Calculated properties

Formula & Space group & System & Method & Remark & Result \\
\hline
monoclinic Ca$_{2}$AlGeAs & P2$_{1}$/m & (010) slab, 8.5 Å film & EV93 & - & electron affinity 2.79 eV \\
monoclinic lutetium pyrosilicate & C2/m & - & DFT-PBEsol & - & formation energy -3.30 eV per atom \\
rhombohedral LiFeTi$_{2}$O$_{6}$ & R3 & - & AM05 & not the ground state & largest spin moment on one atom 3.925 μB \\
orthorhombic Ca$_{3}$RhCu & Pmmn & (100) slab, 12.6 Å film & hybrid DFT (HSE06) & doubtful: it includes the strain energy of another functional's geometry & surface energy 0.79 J/m² \\
monoclinic SrAgCrTe$_{3}$ & P2$_{1}$/m & (010) slab, 4.2 Å film & PET-OMat-S (machine-learned potential) & - & surface energy 0.27 J/m² \\
orthorhombic Zn$_{4}$SSe$_{2}$Te & Amm2 & - & TASK & - & hole mass (harmonic mean over directions) 0.323 m_e \\
tetragonal strontium orthostannate & P4$_{2}$/ncm & Se on the O site ($\mathrm{Se_{O}}$) (site 2 of 3), 1 in 16 & hybrid DFT (HSE06) & doubtful: it includes the strain energy of another functional's geometry & substitution energy 4.78 eV \\
rhombohedral Hf$_{3}$C$_{2}$ & R$\bar{3}$m & (11$\bar{2}$0) slab, 4.9 Å film & hybrid DFT (HSE06) & - & calculated band gap 0.00 eV \\
rhombohedral Ti$_{2}$NbMoC$_{4}$ & R$\bar{3}$m & (11$\bar{2}$0) slab, 7.7 Å film & PET-OMAD-S (machine-learned potential) & - & surface energy 3.38 J/m² \\
orthorhombic Ti$_{4}$Pt$_{3}$NiGe$_{4}$ & Amm2 & As on the Ge site ($\mathrm{As_{Ge}}$) (next to 4 Pt), 1 in 8 & DFT (r2SCAN) & - & lattice constant a 4.143 Å; lattice constant b 8.302 Å; lattice constant c 11.80 Å; mean distance from the doped site to its 4 nearest neighbours 2.556 Å; change in volume per atom 0.178 % \\
Mg2PdAl & P63/mmc & (11-20) surface, 10.9 Å film & DFT-PBEsol & - & work function 4.24 eV \\
ZnAl2O4 spinel & Fd-3m & Se substituting for Al, 1 in 16 & DFT (r2SCAN) & - & substitution energy 10.89 eV \\
tetragonal SrSc$_{2}$In$_{3}$ & P4/mmm & neutral antisite Sc on the In sublattice ($\mathrm{Sc_{In}}$) (13-fold site), 24-atom cell & DFT (r2SCAN) & - & mean outward shift of the defect site's first shell of neighbours 0.025 Å; largest shift of a host atom 0.179 Å \\
Ta11Nb & Cmmm & (010) surface, 13.9 Å film & DFT (r2SCAN) & - & calculated band gap 0.00 eV \\
rhombohedral Li$_{4}$SrAs$_{2}$ & R$\bar{3}$m & Bi on the As site ($\mathrm{Bi_{As}}$), 1 in 14 & DFT (r2SCAN) & - & substitution energy 1.01 eV \\
rhombohedral MgAu$_{4}$Zn$_{2}$Al & R$\bar{3}$m & Ge on the Al site ($\mathrm{Ge_{Al}}$), 1 in 4 & hybrid DFT (HSE06) & - & density of states within about 0.4 eV of the Fermi level 0.220 states/eV per atom \\
trigonal Pt$_{5}$S$_{4}$Se$_{3}$Te$_{3}$ & P3m1 & neutral antisite Se on the Pt sublattice ($\mathrm{Se_{Pt}}$) (site 1 of 5), 45-atom cell & r²SCAN+D3(BJ) & doubtful: the average over energy may be far from the value at the Fermi level itself, and can even change the other way & density of states within about 0.4 eV of the Fermi level 0.238 states/eV per atom \\
Sr2BiF2 & I4/mmm & (101) surface, 3.9 Å film & hybrid DFT (HSE06) & - & work function 3.01 eV \\
orthorhombic YNiGe$_{2}$ & Cmcm & (100) slab, 4.0 Å film & DFT (r2SCAN) & - & mean distance to the nearest neighbour 2.468 Å; distance between the film's outermost nuclei 2.719 Å; shortest distance between two atoms 2.339 Å \\
rhombohedral Sc$_{8}$As$_{3}$PSe$_{4}$ & R$\bar{3}$m & - & hybrid DFT (HSE06) & - & volume 20.1 Å³ per atom \\
monoclinic Ag$_{2}$In$_{2}$GeO$_{6}$ & C2/m & (110) slab, 9.4 Å film & HISS & - & electron affinity 3.42 eV \\
trigonal Co$_{2}$Ni$_{7}$ & P$\bar{3}$1m & (11$\bar{2}$0) slab, 6.4 Å film & DFT (LDA) & doubtful: it includes the strain energy of another functional's geometry & surface energy 3.23 J/m² \\
cubic beryllium telluride & F$\bar{4}$3m & Ru on the Be site ($\mathrm{Ru_{Be}}$), 1 in 27 & r²SCAN+rVV10 & - & net spin moment of the cell 2 μB; largest spin moment on one atom 1.367 μB \\
TaWMo2 & Imm2 & (010) surface, 4.5 Å film & HISS & - & density of states within about 0.2 eV of the Fermi level 0.939 states/eV per atom \\